Calculated properties

Calculations on SrHfP2O8 (P-3, #147) with HISS+SOC yield a softest optical mode frequency at q = 0 (negative if unstable) of -50.87 1/cm.